- the reaction H2* + O* → OH* + H* on Mo(110) precovered with 10.7 O per nm², 1.12 nm² cell: r2SCAN+rVV10//rev-vdW-DF2 (remark: the same calculation in rev-vdW-DF2 missed its lab check on clean surfaces' barriers; the layer rearranges into a lower form than its reference; the layer has a lower arrangement that the search missed; the layer rearranges into a higher form than its reference, and a lower one may exist) reverse activation barrier from the separately adsorbed products 1.66 eV